Simulation summary

When a nanosheet of S4 Se2 W3 (ε = +3% along the shortest lattice translation, zero transverse strain) is calculated with GGA-PBEsol, the avg. NN distance r_NN is 2.423 Å, the out-of-plane distance between the outermost atoms is 3.270 Å, the shortest bond length from W to its first coordination sphere is 2.385 Å and the first-shell W bond distance (max.) is 2.536 Å.